Simulation summary

| compound | space group | system | functional | remark | result |
|---|---|---|---|---|---|
| hydroxylated monoclinic ZrO2(-111) with 4.5 bridging OH nm⁻² | - | reaction [C2H5O]* + HfCl4 → Cl* + [C2H5O]HfCl3* at a full inhibitor layer of ethanol (bound by EtOH + OH* → C2H5O* + H2O; 4.5 per nm²), simulation cell cross-section 1.33 nm² | r²SCAN+rVV10 | not checked against measurements; from a constrained structure, not a true saddle | transition-state energy referenced to the reactants at infinite separation -0.59 eV |
| dissociative electron capture by gaseous CrO3 to give CrO2 + O⁻ | - | - | B2GP-PLYP-D3(BJ)//ωB97X-D3(BJ) | not checked against measurements; the double hybrid and the other functionals disagree; spin-contaminated | minimum energy thermochemically required for the reaction at 0 K 4.49 eV |
| bare β-Si3N4(0001) | - | Hf atom (bonded to 4 N, and to 3 N of the surface) of intact adsorbed Hf(NMe2)4, coverage 0.67 per nm² | r²SCAN ΔSCF on r²SCAN+rVV10 geometries | its lab check passed, but had no case like this; the surface is metastable, as it has a lower form; partly dissociated, with a bond stretched by over 18%; its calibration, in a metal, may not carry over; less sure, as electrons probably drifted into a level that the hole pulls down; less sure for a transition metal in a compound | EB(Hf 4f7/2) (adsorbate-free surface E_vac = 0, calibrated to one experimental line) 22.11 eV |
| gaseous propionic acid (EtCOOH) | - | O atom (bonded to H and C), isolated gas-phase molecule | r²SCAN on r²SCAN+rVV10 geometries | - | initial-state Bader charge of O (no core hole) -1.21 e; Bader charge of O with the core hole (hole charge included) -0.71 e |
| clean (10-10) surface of AlN | - | C atom (bonded to H, 2 C and Mg; one of 4 alike) of intact adsorbed MgCp2, θ = 1.08 nm⁻² | PBEsol ΔSCF on r²SCAN+rVV10 geometries | not checked against measurements; partly dissociated, with a bond stretched by over 18% | C 1s binding energy minus that of C bonded to H, 2 C and Mg in gaseous MgCp2 -0.19 eV |
| dimolybdenum nitride (Mo2N) | I4_1/amd, #141 | Au replacing N | RPBE on r²SCAN geometries | not checked against measurements; the host's order may not be its lowest; the perfect host can distort, which makes this less sure; the ideal crystal is unstable in this method | solution energy of Au relative to bulk Au and N2 6.38 eV |
| BPSG oxide with atomic ratios B/Si = 3/14 and P/Si = 2/14 (simulation cell Si28B6P4O75) | - | one HF molecule, at the bottleneck in one glass model, encircled by 5 Si, 1 B, 1 P and 7 O atoms, centred 2.23 Å from the closest atom of the undistorted host, tightest contact 1.66 Å from guest H to host O | PBE0-D3(BJ) on r²SCAN+rVV10 geometries | not checked against measurements; the glass is a bond-switching model; for the intact gas, which may also react with the glass | energy barrier for permeation from the gas phase to the highest saddle point on the most favourable path through the glass 0.01 eV; diffusion barrier (highest point on the lowest-barrier path through the glass, relative to the lowest-energy site) 0.65 eV |
| gaseous Zr(SH)4 | - | name: tetrakis(sulfanyl)zirconium | r²SCAN-D4//ωB97X-D3(BJ) | not checked against measurements | vertical ionisation energy (VIE) 9.23 eV; AIE 8.86 eV; E(neutral) − E(anion) with both at the neutral equilibrium geometry 0.95 eV; adiabatic electron affinity 1.55 eV; vertical photodetachment energy of the anion 1.84 eV |